[RPBE//rev-vdW-DF2] Mo(CO)2* dissociation into Mo(CO)* and CO* on N-precovered Mo(321) (10.8 N/nm²), 1.11 nm² cell (remark: the surface itself rearranges; the layer rearranges into a lower form than its reference; the layer has a lower arrangement that the search missed; the layer rearranges into a higher form than its reference, and a lower one may exist; the search may have missed a lower arrangement of the layer; only an estimate, as no saddle converged): reverse activation barrier from the separately adsorbed products = 1.27 eV